Calculated properties

At the rev-vdW-DF2 level, the elementary step Ru(CH2CHCHCH2)(CO)3* → Ru(CO)3* + CH2CHCHCH2* on Ru(0001) in the presence of 1.9 preadsorbed CH2CHCHCH2 per nm² (surface cell area 1.59 nm²) shows a Ru-C bond length in the transition state (breaking bond) of 2.83 angstrom, a magnitude of the TS imaginary frequency with the slab atoms held fixed of 41 cm-1, a net atomic Bader charges summed over the adsorbate in the transition state of -1.49 e and a ZPE(TS) − ZPE(reactant state) of -0.03 eV.